Crystal	Symmetry	Case	Functional	Remark	S at carrier concentration 1e+18 cm⁻³ and T = 600 K [μV/K]	S at carrier concentration 1e+19 cm⁻³ and T = 600 K [μV/K]	S at carrier concentration 1e+20 cm⁻³ and T = 600 K [μV/K]	S at carrier concentration 1e+21 cm⁻³ and T = 600 K [μV/K]
O7Pb3Ti2	I4/mmm	mobile holes (h⁺)	HSE06 + SOC	-	604	406	210	61
Li3VO4·6H2O	R3	mobile holes (h⁺)	r2SCAN + SOC	The holes are so heavy that they may hop rather than move in bands, which the calculation assumes	874	676	478	277
TiP2O7	Pa-3	electrons	r2SCAN + SOC	-	-729	-531	-334	-146
CaMgPSbSr	Cmc2_1	mobile holes (h⁺)	HSE06 + SOC	-	589	392	206	70